Computed values

monoclinic O2Zr, (Ge_Zr–Sc_Zr) defect complex, charge 0, spin 1/2, about C1 symmetry, nucleus: Zr with 7 O at 2.04 to 2.33 Å, 2.17 Å from the atom with the most spin by r2SCAN on HSE06 geometries (remark: a lower, rearranged state exists; the isotropic part lacks core polarization; in a test radical the isotropic part was over 25% off the all-electron value) => ⁹¹Zr anisotropic hyperfine coupling constant b (A∥ = a + 2b) -0.76 MHz